DFT results

r2SCAN+rVV10 predicts that the band of the symmetric Si-C stretch of CH3 bonded to Si (mixed with the symmetric Si-O stretch of O bonded to two Si; one mode per cell) at the reacting site before the step O-SiMe3* + HfCl4 → O-HfCl3* + SiMe3Cl (earlier: SiMe3(NMe2) binds at O-H and loses NMe2 as HNMe2) on hydroxylated α-cristobalite SiO2(101) (single silanols, 4.9 OH/nm²) (lateral cell size 1.6 nm²) (remark: not checked against measurements; less sure, as it couples to atoms that were held) has an absolute IR intensity A per cell (E-field perpendicular to the surface) of 5.8 km/mol.